{"compound": "bulk diffusion of Si in fcc Cu", "method": "DFT-PBEsol", "remark": "the same calculation in r2SCAN missed its lab check", "E_a (diffusion, incl. any defect formation) [eV]": 1.87}